Simulation summary

Calculations on O vacancy with added N near the amorphous HfO2/amorphous SiO2 interface (d_int = 2.7 Å (in a-HfO2, from interface #1)) with TASK (remark: one site in one model; the glass itself may hold the carrier; the passivant doesn't stay bonded at the defect; the defect moves or rebonds away from this site; includes a wider rearrangement of the stack; the same calculation in HSE06 missed its lab check) yield an ε(+5/+4) − E_VBM, a-HfO2 of 0.46 eV.